[r2SCAN] H interstitial in amorphous In-Ga-Mg-O (In:Ga:Mg = 1:1:1), charge -1, as a hydroxyl whose O is bonded to Ga at 2.05 Å, Mg at 2.11 Å, Mg at 2.17 Å, In at 2.64 Å, with the next O 1.71 Å from H (remark: a learned potential made the glass; this method's wavenumbers just missed their lab check): O-H stretching vibration wavenumber without anharmonic correction = 3091 cm^-1, bond length d(O-H) = 0.997 angstrom, Bader atomic charge of H = 0.62 e
[binary-encounter-Bethe (BEB) theory on G0W0 levels//ωB97X-D3(BJ)] gaseous WCl5(NMe3), name: pentachloro(trimethylamine)tungsten (remark: not checked against measurements): total ionization cross section at an incident electron energy of 10 eV = 0.154 Å², total ionization cross section at an incident electron energy of 12 eV = 1.19 Å², total ionization cross section at an incident electron energy of 15 eV = 5.23 Å², total ionization cross section at an incident electron energy of 20 eV = 13.4 Å², total ionization cross section at an incident electron energy of 30 eV = 24.3 Å², total ionization cross section at an incident electron energy of 50 eV = 32.8 Å²
[ωB97X-D3(BJ)] vapor-phase abstraction reaction of Al(C2H5)3 with chlorine atoms producing Al(CH3CH)(C2H5)2 and HCl: Δ_rS(298 K, 1 bar) = 31.6 J/(mol K), reaction zero-point energy change ΔE_ZPE = -14.9 kJ/mol
[DD-r2SCAN] monoclinic HfO2 in P21/c, N on O's site next to N on O's site, on the O site with 3 Hf neighbours at a mean 2.08 Å and the O site with 3 Hf neighbours at a mean 2.08 Å, net spin 1 μB at charge +3 and 2 μB at charge +2, in a metastable form at charge +3 (remark: it has rearranged away from the named sites; the spin is unsure): (+3/+2) triple donor level above the valence band = 2.25 eV, (+3/+2) triple donor level below the conduction band = 4.33 eV
[r2SCAN with half a core hole] amorphous ternary oxide containing indium and gallium in a mole ratio of 1 to 5, O atom (neighbours Ga at 1.90 Å (which has 4 O), Ga at 1.93 Å (4 O), Ga at 1.98 Å (4 O); 3.88 Å from the defect) at an O vacancy (charge +2; the missing O was bonded to 3 Ga; nearest metals Ga at 2.0 Å, Ga at 2.1 Å, Ga at 2.5 Å, In at 3.0 Å and Ga at 3.3 Å), 1 eV broadening, energy scale calibrated to ZnO's measured peak (remark: not checked against measurements; a learned potential made the glass): σ_peak (O K-edge absorption, 1st of 2 peaks) = 1.27 Mb, X-ray absorption cross-section σ at the 2nd of 2 O K-edge peaks = 1.15 Mb
[PBEsol on HSE06 geometries] zircon (ZrSiO4), P_Si-Y_Zr associate, charge +1, spin 1/2, about Cs symmetry, nucleus: O with 1 Si at 1.60 Å and 2 Zr at 2.15 to 2.30 Å, 2.67 Å from the atom with the most spin, mean of 2 alike (remark: the sign means little, as η is near 1): electric quadrupole interaction constant eQV_zz/h of O-17 = -1.84 MHz
[r2SCAN] amorphous InGaZnO_x (In/Ga/Zn molar ratio 4/2/3), In atom (with a share of the trapped electrons; neighbours O at 2.11, 2.12, 2.17 and 2.20 Å; nearest metal Zn at 2.60 Å; 2.17 Å from the defect) at an O vacancy with one H 3.7 Å away (charge -1; as H on metal; the missing O was bonded to 1 In, 1 Ga and 2 Zn; the metals nearest to the vacant site are Zn at 1.6 Å, In at 2.0 Å, In at 2.2 Å, Zn at 2.3 Å and Ga at 3.0 Å) (remark: not checked against measurements; a learned potential made the glass; it may ionize in a larger cell; metals trap two of the electrons, and in HSE06 such forms are almost never as stable as charge +1; without the cell's charged background, about 0.2 eV higher per unit of positive charge; with the core hole its sign may differ): initial-state chemical shift of the In 1s binding energy from its mean in the defect-free film = 0.47 eV, initial-state indium 1s core-electron binding energy minus that of the same atom without the defect = 0.35 eV
[PBEsol] hexagonal GaN, Al_i center, charge +1 (remark: rough, as an atom is too loosely held to be harmonic): smallest eigenvalue of the on-site force-constant matrix of Al = 18.1 eV/Å², intermediate principal value of the onsite force-constant tensor Φ_ii of the aluminum atom = 18.1 eV/Å², on-site force constant of Al along the stiffest direction = 23.3 eV/Å²
[r2SCAN+rVV10] individual Mo adatom on the TiN(111) slab whose next-layer N sites are saturated with adsorbed NH (remark: this method missed its lab check on metal adatoms; a lower site may have been missed; an idealized termination; one such structure, met by chance): adsorption energy of the atom from vacuum, after it has incorporated into or reconstructed the surface = -4.440 eV
[transition-state theory on PBEsol] single Fe adatom at an A step (with a square microfacet) of Pt(111) (remark: the same calculation in r2SCAN+rVV10 missed its lab check on barriers; the prefactor is assumed, and may be tenfold off): single-path rate of adatom descent at the step via atomic exchange at 25 °C = 1.6e+06 s⁻¹, single-path rate of adatom descent at the step via atomic exchange at 100 °C = 3e+07 s⁻¹, single-path rate of adatom descent at the step via atomic exchange at 250 °C = 8.3e+08 s⁻¹, single-path rate of adatom descent at the step via atomic exchange at 400 °C = 5.3e+09 s⁻¹
[r2SCAN] amorphous InGaZnO_x (In/Ga/Zn molar ratio 3/1/1), In atom (bonded to 6 O; 3.77 Å from the defect) at interstitial H (charge -1; as H on metal; nearest metals Zn at 1.7 Å, In at 1.8 Å, Zn at 2.8 Å, Ga at 3.1 Å and In at 3.2 Å) (remark: not checked against measurements; a learned potential made the glass; usually not the lowest form at this charge; without the cell's charged background, about 0.2 eV higher per unit of positive charge; with the core hole its sign may differ): initial-state chemical shift of the In 1s binding energy from its mean in the defect-free film = -0.15 eV, initial-state indium 1s core-electron binding energy minus that of the same atom without the defect = -0.12 eV
[r2SCAN with HSE06 band edges] ordered Hf0.5Zr0.5O2 in P2_1, monoclinic, Rh_Zr center, an ordered alloy, in the growth that favours it most, with chemical potentials relative to the elements of -0.32 eV for Rh and -8.68 eV for Zr (remark: not converged with the cell's size; not checked against measurements): defect formation energy at the valence band maximum (q = +3) = -0.59 eV